Simulation summary

Task: estimate the HSE06@PBE result for orthorhombic ZnGeN2 (+1.2% (010) biaxial strain).
Answer: calculated energy band gap 2.86 eV
When unstrained ZnGeN2 (orthorhombic, Pna21) is measured, the band gap is 3.3 eV.